{"formula": "scission of surface-bound Hf(HCl)NCl into surface-bound HfNCl and HCl on the Hf/N termination of HfN(100)", "xc": "r²SCAN+rVV10//rev-vdW-DF2", "remark": "the same calculation in rev-vdW-DF2 missed its lab check; freeing the products takes more than this barrier; a reactant or product has no intact minimum", "activation barrier from the adsorbed reactant [eV]": 0.32}